Calculated properties

According to LAK on r²SCAN geometries, an In atom (bonded to 5 O at 2.05 to 2.22 Å) in amorphous phase of InGaZnO$_4$ (270 K/ps quench) (defect-free, quenched sample 8) (remark: such values missed their lab check, which had only other elements; a learned potential made the glass) has a ¹¹⁵In NMR quadrupolar coupling parameter C_Q of 269 MHz.